Relaxed structures from a DFT study of the aqueous cleavage of the Si-O bond of Si(NH2)(OH)2-OSiH3 (a cluster model of silicon oxynitride) by two HF; 3 further explicit waters, its parts already together

They can include metastable forms and fragments. Learned potentials proposed many of the starting structures.

The reactants' complex (2 F, 15 H, 1 N, 6 O and 2 Si atoms, singlet), relaxed in B3LYP-D4 in a continuum of water:
26
pbc="F F F"
N -0.675 -1.102 -0.298
Si -0.995 0.603 0.27
O 0.054 0.886 1.457
O -0.867 1.547 -1.034
O -2.491 0.598 0.835
Si -4.104 0.956 0.855
F 1.667 -1.201 -1.865
F 2.891 -1.626 0.022
O 1.655 1.475 -1.933
O 2.58 1.025 0.724
O 0.841 -2.566 1.595
H -1.502 -1.555 -0.707
H 0.079 -1.137 -1.019
H 1.035 0.956 1.237
H 0.033 1.633 -1.456
H -4.859 -0.248 0.44
H -4.371 2.074 -0.079
H -4.472 1.34 2.236
H 1.745 0.506 -2.097
H 2.313 -1.438 -0.92
H -0.32 -1.712 0.478
H 1.962 1.922 -2.736
H 2.815 0.083 0.576
H 2.459 1.377 -0.183
H 0.867 -2.135 2.464
H 1.657 -2.264 1.139

The products' complex (2 F, 15 H, 1 N, 6 O and 2 Si atoms, singlet), relaxed in B3LYP-D4 in a continuum of water:
26
pbc="F F F"
N -2.385 -1.852 -0.2
Si -1.771 -0.069 -0.713
O -1.76 0.276 0.92
O -0.499 -0.802 -1.47
O 1.895 1.352 0.624
Si 1.478 2.865 1.154
F -3.183 0.064 -1.535
F -1.328 1.496 -1.155
O 1.642 0.73 -2.041
O 0.991 -2.662 -0.056
O 0.79 -0.709 1.898
H -1.715 -2.337 0.405
H -3.273 -1.821 0.311
H 1.524 0.562 1.121
H 1.875 -2.745 -0.444
H 2.291 3.263 2.332
H 0.042 2.911 1.531
H 1.741 3.799 0.035
H -2.534 -2.456 -1.015
H 0.495 -2.072 -0.671
H -0.146 -0.466 1.751
H 1.826 0.962 -1.098
H 0.236 -0.208 -1.779
H 2.394 0.187 -2.32
H 0.936 -1.47 1.285
H -1.562 1.201 1.132

An intermediate (2 F, 15 H, 1 N, 6 O and 2 Si atoms, singlet), relaxed in B3LYP-D4 in a continuum of water:
26
pbc="F F F"
N -1.266 -0.291 1.083
Si -0.043 1.067 0.427
O -0.794 0.898 -1.064
O 1.2 0.05 0.896
O -0.691 2.11 1.538
Si -0.411 3.661 2.017
F 1.046 2.236 -0.186
F -1.332 -2.921 -0.435
O 1.39 -2.661 0.257
O -0.858 -1.535 -2.298
O 1.745 -2.176 -2.433
H -1.213 -1.196 0.595
H -2.238 0.024 1.006
H -0.469 1.516 -1.738
H 2.087 0.406 0.733
H 0.978 3.822 2.511
H -1.357 3.951 3.121
H -0.652 4.614 0.906
H -1.103 -0.482 2.076
H -1.15 -2.316 -1.307
H 0.455 -2.918 0.139
H 1.338 -1.726 0.556
H -0.882 -0.623 -1.911
H 0.109 -1.714 -2.471
H 2.35 -1.429 -2.557
H 1.761 -2.367 -1.461

An intermediate (2 F, 15 H, 1 N, 6 O and 2 Si atoms, singlet), relaxed in B3LYP-D4 in a continuum of water:
26
pbc="F F F"
N 0.84 -1.78 -1.713
Si 0.034 -0.016 -1.451
O 1.662 0.411 -0.543
O -0.606 1.566 -1.196
O -0.574 -0.585 0.06
Si -2.117 -0.925 0.509
F -1.286 -0.577 -2.352
F 0.869 0.466 -2.854
O 1.115 -1.321 2.163
O -0.796 2.696 1.227
O 1.525 1.405 1.824
H 0.154 -2.524 -1.558
H 1.205 -1.903 -2.662
H 0.65 1.869 1.78
H -0.793 2.287 0.318
H -3.061 0.16 0.145
H -2.117 -1.083 1.985
H -2.594 -2.194 -0.097
H 1.617 -1.956 -1.07
H -1.628 2.414 1.636
H 0.528 -1.158 1.39
H 0.553 -1.759 2.82
H -0.417 2.185 -1.914
H 1.351 0.539 2.253
H 1.614 0.85 0.385
H 2.276 0.933 -1.084

An intermediate (2 F, 15 H, 1 N, 6 O and 2 Si atoms, singlet), relaxed in B3LYP-D4 in a continuum of water:
26
pbc="F F F"
N 0.927 -0.266 -2.849
Si 0.024 -0.441 -1.094
O 1.6 -0.619 -0.329
O 0.115 1.289 -0.896
O -0.881 -0.718 0.429
Si -1.679 -2.094 0.866
F -0.03 -2.138 -1.409
F -1.437 -0.25 -1.953
O -0.444 0.963 2.234
O -1.236 2.896 0.718
O 2.086 0.806 1.868
H 1.851 0.163 -2.759
H 1.063 -1.173 -3.304
H 2.56 0.271 2.524
H -0.846 2.331 -0.012
H -0.756 -3.218 1.162
H -2.662 -2.528 -0.156
H -2.414 -1.768 2.116
H 0.386 0.314 -3.495
H -2.196 2.881 0.582
H -0.665 0.235 1.505
H -0.779 1.82 1.798
H 0.987 1.58 -0.597
H 0.583 0.986 2.213
H 1.983 0.222 1.058
H 1.857 -1.545 -0.221

An intermediate (2 F, 15 H, 1 N, 6 O and 2 Si atoms, singlet), relaxed in B3LYP-D4 in a continuum of water:
26
pbc="F F F"
N 0.872 -0.324 -2.877
Si 0.014 -0.421 -1.136
O 1.535 -0.758 -0.362
O 0.213 1.268 -0.855
O -0.935 -0.676 0.486
Si -1.796 -2.06 0.917
F -0.257 -2.092 -1.397
F -1.466 -0.094 -1.89
O -0.492 0.97 2.324
O -1.387 2.885 0.583
O 2.172 0.639 1.877
H 1.757 0.19 -2.834
H 1.087 -1.252 -3.254
H 2.637 0.077 2.515
H -0.841 2.343 -0.047
H -0.886 -3.205 1.133
H -2.804 -2.364 -0.116
H -2.459 -1.707 2.193
H 0.284 0.149 -3.569
H -1.014 3.778 0.541
H -0.759 0.024 1.257
H -0.776 1.809 1.888
H 1.072 1.496 -0.474
H 0.499 0.965 2.292
H 2.004 0.063 1.085
H 1.727 -1.702 -0.28
